DFT results

formula	space group	case	theory	lattice constant a [angstrom]	lattice constant b [angstrom]	c-axis length [angstrom]	mean dopant-site bond length (CN = 6) [angstrom]	ΔV$_{atom}$/V$_{atom}$ [%]
hafnium tin oxide (HfSn$_{3}$O$_{8}$)	Pmmm	Pd at the Sn position (site 2 of 3), 1 in 6	r²SCAN	3.198	6.704	6.738	2.021	-1.520